compound	case	method	remark	result
C interstitial at the asymmetric 70° (10 6̄ 4̄ 1)/(8 6̄ 2̄ 9̄) grain boundary in hcp Ru	site 2 of 94, sorted from most to least stable with an ML potential, 0.99 solute atoms nm⁻²	LAK + Landauer transport	the same calculation in r2SCAN missed its lab check on pure metals' clean boundaries	specific resistance added to the clean boundary's -0.037 fΩ m²; specific resistance 0.728 fΩ m²; mean electron reflection probability (incident from the (10 -6 -4 1) grain) 50.5 %; mean electron reflection probability (incident from the (8 -6 -2 -9) grain) 56.5 %; Landauer conductance per area 0.7346 ×10¹⁵ S/m²
gas-phase reaction [CdI2]2 → 2 CdI2	-	CCSD(T)//PBE0-D3(BJ)	not checked against measurements	dissociation enthalpy at 298 K 81.5 kJ/mol